Computed values

Crystal & Space group & Theory & net magnetic moment μ [μ_B/atom] \\
\hline
magnesium cadmium oxide (Mg4CdO5) & R-3m, No. 166 & DFT-HSE06 & 0.00 \\
intermetallic Rb2Co3Ga13 & Pmma, No. 51 & DFT-r2SCAN & 0.00 \\
LiSrAs & Pnma & r2SCAN+rVV10 & 0.00 \\
W7SbO24 & P-1, No. 2 & r2SCAN+U & 0.00 \\